Simulation summary

| Formula | Symmetry | System | Method | Remark | Result |
|---|---|---|---|---|---|
| monoclinic Ga<sub>2</sub>O<sub>3</sub> | - | complex of an indium substitutional on gallium and a zinc substitutional on gallium (In<sub>Ga</sub>–Zn<sub>Ga</sub>), charge 0, spin 1/2, on the Ga site with 4 O at a mean 1.84 Å and the Ga site with 6 O at a mean 2.00 Å, about Cs symmetry, nucleus: Zn with 4 O at 1.88 to 2.02 Å, part of the defect, 2.02 Å from the atom with the most spin | HSE06 | the isotropic part lacks core polarization | isotropic hyperfine coupling constant of ⁶⁷Zn -19.8 MHz; ⁶⁷Zn dipolar hyperfine coupling T (A∥ = a<sub>iso</sub> + 2T) 3.26 MHz |
| reaction C2* → 2 C* on Mo/Si-terminated tetragonal MoSi2(110) | - | - | rev-vdW-DF2 | not checked against measurements | energy of reaction with all species adsorbed separately -0.29 eV |
| Ga-Zn-O in the amorphous phase (Ga:Zn at. ratio 5:1) | - | Ga atom (neighbours O at 1.92, 1.96, 1.99 and 2.06 Å; H at 1.60 Å; nearest metal Ga at 2.87 Å; 1.6 Å from the defect) at interstitial H (charge -1; as H on metal; nearest metals Ga at 1.6 Å, Zn at 2.0 Å, Ga at 3.1 Å, Zn at 3.1 Å and Zn at 3.2 Å) | r2SCAN | such values missed their lab check; a learned potential made the glass; usually not the lowest form at this charge; includes a lasting rearrangement of the glass | C_Q(⁷¹Ga) 30.7 MHz; asymmetry parameter of the nuclear quadrupole interaction 0.83 |
| *CH<sub>3</sub>CH(CH<sub>3</sub>)OH → *CH<sub>3</sub>CH(CH<sub>3</sub>)O + *H over Pt(111) | - | - | RPBE//rev-vdW-DF2 | not checked against measurements | energy of reaction with all species adsorbed separately 0.84 eV |
| rutile GeO2 | P42/mnm | Ga on Ge's site next to a vacancy of O, charge 0, spin 1/2, about Cs symmetry | DD-PBE0 on HSE06 geometries | this charge is never the stable one | total gallium spin population 0.08 electrons; total germanium spin population 0.49 electrons; total oxygen spin population 0.43 electrons |
| In-Zn-O in the amorphous phase (In:Zn at. ratio 5:1) | - | O atom (bonded to 3 In; 3.98 Å from the defect) at interstitial H (charge -1; as a hydroxyl; nearest metals Zn at 2.5 Å, In at 2.6 Å, In at 2.6 Å, In at 2.7 Å and In at 3.1 Å) | r2SCAN | not checked against measurements; a learned potential made the glass; it may ionize in a larger cell; metals trap two of the electrons, and in HSE06 such forms are almost never as stable as charge +1; includes a lasting rearrangement of the glass; without the cell's charged background, about 0.2 eV higher per unit of positive charge; with the core hole its sign may differ | ΔE<sub>B</sub>(O 1s, initial state) with respect to the pristine-film O average -0.37 eV; O 1s binding energy shift in the initial-state approximation, relative to the same atom without the defect -0.09 eV |
| SiH<sub>3</sub> adsorbed on (112)-oriented, Si-terminated tetragonal WSi<sub>2</sub> after prior adsorption of 14.5 O atoms/nm² | - | supercell area of 1.24 nm² | RPBE//rev-vdW-DF2 | the same calculation in rev-vdW-DF2 missed its lab check on clean surfaces; the surface itself rearranges; an adsorbed state may be short-lived; the layer has a lower arrangement that the search missed; may include a further rebuilding of the surface | shift in adsorption energy vs. the clean surface (positive if weaker) 1.20 eV |
| AlN(10-10), with one NH2 on each top Al and one H on each top N | - | C atom (in C6H18N3Sn; bonded to 3 H and N; one of 6 alike) of the adsorbed product of the step N-H* + Sn(NMe2)4 → N-Sn(NMe2)3* + HNMe2, coverage 1.08 per nm² | r2SCAN ΔSCF on r2SCAN+rVV10 geometries | not checked against measurements; the product may have lower forms | XPS chemical shift of C 1s relative to carbon bonded to 3 H and N in gaseous tetrakis(dimethylamino)tin -1.67 eV; initial-state shift ΔE<sub>init</sub>(C 1s) relative to C bonded to 3 H and N in a free Sn(NMe2)4 molecule -0.66 eV; relaxation contribution to the C 1s BE shift relative to C bonded to 3 H and N in the free Sn(NMe2)4 molecule -1.01 eV |
| interstitial H in non-crystalline In-Sb oxide of metal ratio In:Sb = 5:1 | - | q = -1, H–In = 1.90 and 1.93 Å, nearest O at 2.53 Å from H | r2SCAN | a learned potential made the glass; this method's wavenumbers just missed their lab check | highest H vibrational frequency in the harmonic approximation 1283 cm⁻¹; Bader charge of H -0.44 e |
| a-SiO<sub>2</sub> with 4.1 surface OH sites per nm² | - | band of the bend of OH bonded to Si (mixed with the Si-O stretch of OH bonded to Si; motion of the slab's own bonds; the lower in wavenumber of 2 such; one mode per cell) at the reacting site after the step O-H* + Si(nPr)(OMe)3 → O-Si(OMe)3* + C3H8, 1.5 nm² surface cell | PBEsol | not checked against measurements; one small patch, and a learned potential made the glass; the product may have lower forms; rough, from few k-points | sum of the two in-plane components of the infrared intensity per cell 5.9 km/mol |
| HfO<sub>2</sub> | - | O PKA, m-phase (baddeleyite, a < b < c, β = 99°), PKA coordinated by 3 Hf, 192 atoms, T = 0 K, recoil along [0.56 1 0.7] at 55° to a bonded-neighbour direction, passing 0.8 Å from the O atom 2.7 Å downrange, one trajectory, E<sub>PKA</sub> = 35.7 eV | r2SCAN molecular dynamics | - | potential energy increase ΔU with respect to the ideal lattice after 2.71 fs 1.99 eV; potential energy increase ΔU with respect to the ideal lattice after 3.8 fs 3.65 eV; potential energy increase ΔU with respect to the ideal lattice after 5.48 fs 6.64 eV; potential energy increase ΔU with respect to the ideal lattice after 8.44 fs 10.89 eV; potential energy increase ΔU with respect to the ideal lattice after 12.36 fs 13.78 eV; potential energy increase ΔU with respect to the ideal lattice after 18.39 fs 17.93 eV |
| pristine Cu<sub>2</sub>O(111) | - | C atom (in C13H17HfO; bonded to H, 2 C and Hf; one of 8 alike) of reacted Hf(MeCp)2Me(OMe) (split into C13H17HfO (on O) and CH3 (on Cu)), θ = 0.81 nm⁻² | r2SCAN on r2SCAN+rVV10 geometries | another termination may be more stable; the surface is metastable, as it has a lower form; includes a rearrangement of the slab; other products may be lower | C Bader charge (ground state) -0.15 e; final-state Bader charge of C, including the core-hole charge -1.29 e; extra electrons in the adsorbate's Bader volumes with the core hole relative to the ground state (overestimate of charge transfer) 0.18; spread of initial-state C 1s binding-energy shifts over like sites (maximum minus minimum) 0.26 eV |